With r2SCAN, we obtain for an O atom (bonded to 3 Ga and 1 Zn at 1.84 to 2.29 Å) in amorphous Ga-Zn-O with Ga:Zn = 5:1 (sample 2, generated by quenching, no defect introduced) (remark: such values missed their lab check; a learned potential made the glass; the sign means little, as η is near 1) a ¹⁷O quadrupolar coupling constant C_Q of 3.56 MHz and an EFG asymmetry parameter η of 0.90.

Calculations on the aqueous oxidation of the Si-H bond of Si(SiH3)(CH3)(OH)-H (a cluster model of silicon with carbon) by H2O2 (microsolvated by 3 additional H2O, c(etchant) = 1 mol/L, oxidation in multiple steps) with ωB97M-V/SMD//B3LYP-D4 (remark: this method missed its lab check) yield a ΔG‡ at 25 °C (maximum rise in G from the reactants or any prior minimum) of 121.1 kJ mol⁻¹, a log₁₀(k_TST/s⁻¹) per bond (25 °C, [etchant] = 1 M) of -8.4 and a log10 k_Eyring (second order, per bond, k in L mol⁻¹ s⁻¹, dilute limit, 25 °C) of -8.4.

With a collision-limit estimate on ωB97M(2)//PBE0-D3(BJ), we obtain for the gas-phase reaction AgCl(NCMe) → AgCl + MeCN (NCMe: acetonitrile) (remark: not checked against measurements) a log10 k_∞ (s⁻¹), upper bound, 200 °C of 4.2, a log10 k_∞ (s⁻¹), upper bound, 300 °C of 6.5 and a log10 k_∞ (s⁻¹), upper bound, 400 °C of 8.1.

With DD-RSH-CAM, we obtain for the point defect Moᵢ in zircon-type HfSiO₄ a nearest-neighbour distance d_NN of Mo (neighbour: O), charge -2 of 2.14 angstrom and a nearest-neighbour distance d_NN of Mo (neighbour: O), charge -4 of 2.13 angstrom.

With rev-vdW-DF2 on r2SCAN+rVV10 geometries, we obtain for the reaction Si-C + H2 → Si-H + H-C of one molecule with one Si-C bond in OSG (SiCOH) with a Si-CH₂-Si to Si-O-Si ratio of 1:3 (Si₃₂C₁₆O₄₈H₃₂ cell) (single site chosen for a low-energy transition state: bond length 1.88 Å, Si under attack with 1 O and 3 C neighbors, departing C with 2 H and 2 Si neighbors and angles to the bond of 107°, 108° and 117°) (remark: the same calculation in r2SCAN+rVV10 missed its lab check on reaction energies; the glass is a bond-switching model) a ΔE_rxn (vs. free molecule + empty glass, negative = favourable) of 0.40 eV.

Calculations on Rh(PF3) adsorbed on Rh(111) with r2SCAN+rVV10//rev-vdW-DF2 (remark: the same calculation in rev-vdW-DF2 missed its lab check; some starts fell apart, so it may be short-lived; the slab's lower magnetic state isn't used) yield an E_form using solid Rh and HF, PH₃ and H₂ gases as references of -1.91 eV.

With r2SCAN, we obtain for diffusion of the O vacancy in bulk rock-salt MgO (charge state of the defect: +2) (remark: not checked against measurements; no finite-size charge correction) a migration barrier E_m of 2.23 eV.

With r2SCAN+rVV10, we obtain for an unsupported 6-cation-layer HfO₂ (100) slab cleaved from the antipolar Pbca phase (both surfaces with 1 × (2 Cl in place of one O) per 26 Å² cell each, indexed to a 10.0 Å × 5.2 Å × 5.0 Å cell) (remark: the same calculation in HSE06 missed its lab check; the k-mesh can miss a band edge) a mean bulk-based ionization potential (IP) of the top and bottom surfaces of 9.04 eV.

With HSE06 ΔSCF on r2SCAN+rVV10 geometries, we obtain for a Cl atom (bonded to Zn; one of 2 alike) of gaseous zinc dichloride (ZnCl2) (molecule in isolation) (remark: its lab check passed, but lacked some of these elements) a binding energy E_b of the chlorine 2p3/2 level with respect to the vacuum level on a scale anchored to one measured peak of 206.04 eV and a Cl 2p3/2 binding energy minus that of Cl bonded to H in gaseous HCl of -1.35 eV.

Calculations on the reaction SiCl2(g) + H* → SiHCl2* (insertion in a surface bond) at a surface Si atom on H-terminated Si(001)-(2×1) under −1.5% in-plane strain (slab model with a 2.29 nm² lateral cell) with r2SCAN+rVV10 (remark: not checked against measurements) yield an E_a from the adsorbed state of 0.53 eV, a ΔE_TS with reactants at infinite separation as reference of -0.06 eV, a reverse barrier of 1.95 eV and a ΔE‡_overall, largest rise from any state to a subsequent one of 0.53 eV.

Calculations on Na migration by the vacancy mechanism in W (Im-3m) (on W's site, paired with a vacancy of W) with r2SCAN yield a Q_B(Na, TS) from Bader charge analysis of 0.72 e, a local magnetic moment on Na in the transition state of 0.0 μ_B, a relaxation volume ΔV_rel at the transition state of -2.7 Å^3 and a shortest Na–W separation in the transition-state geometry of 2.74 angstrom.

Calculations on interstitial O in amorphous In-Ga-Zn oxide (In:Ga:Zn = 1:3:6) (at a site where it rests at charge 0 as a peroxide ion, with O bonded to Ga at 1.88 Å, Zn at 2.04 Å, and O bonded to Ga at 1.99 Å, Zn at 2.00 Å) with HISS (remark: a learned potential made the glass; not checked against measurements, and a related check on crystals missed; one site in one model) yield a (0/−2) defect level below the bottom of the conduction band of 1.40 eV and a (0/−2) defect level above the top of the valence band of 2.12 eV.

With CCSD(T)//ωB97X-D3(BJ), we obtain for the gas-phase dissociative ionization e⁻ + Nb(NtBu) → Nb⁺ + NtBu + 2 e⁻ (remark: not checked against measurements; a large triples correction; an atom's spin-orbit lowering may be too small) a thermochemical reaction threshold ΔE(0 K) of 12.30 eV.

With rev-vdW-DF2, we obtain for an ordered monolayer of the alcohol C18H38O (R-OH → RO* + H*, R = octadecyl, H* on a surface anion) on bare anatase TiO2(101) (2.58 molecules per nm², 1 per cell) (remark: protons moved, so the layer isn't quite the equation's product) a number of gauche defects in the chains of 0 per cell, a ⟨N_bonds⟩ (molecule–surface) of 1 per molecule and an O(molecule)–Ti(surface) bond length of 2.24 angstrom.

Calculations on iPrOH adsorbed on Co(0001), with a full layer of H in fcc hollows (molecular adsorbate, areal density 1.19 nm⁻²) with r2SCAN+rVV10 yield a shortest adsorbate-surface O(ads)···Co(surf) contact (non-bonded) of 3.22 angstrom.

With B3LYP-D4/C-PCM, we obtain for the aqueous cleavage of the Ge-O bond of GeH(GeH3)2-OH (a cluster model of germanium) by HF2⁻ (3 further explicit waters, etchant at 1 mol/L, associative path) (remark: this method missed its lab check) a Gibbs free energy increase at 25 °C between the two points that define the ωB97M-V barrier of 53.1 kJ mol⁻¹.